Calculations on CsH<sub>6</sub>KO<sub>6</sub>Sn in R3 with DFT (LDA) yield a CBM effective mass of 0.41 m_e.
Experiment gives Li (bcc, Im-3m) a Poisson's ratio of 0.36. With DFT (PBE), we obtain for elemental lithium (Li) in Fm-3m a Poisson's ratio (Voigt–Reuss–Hill average) of 0.320.